First-principles data

triclinic C14H12O2S2 in P-1 was studied in r2SCAN+rVV10, where its mean Bader charge (C) equals -0.07 e, its mean Bader charge (H) equals 0.08 e, its mean Bader charge (O) equals -1.33 e and its mean Bader charge (S) equals 1.33 e.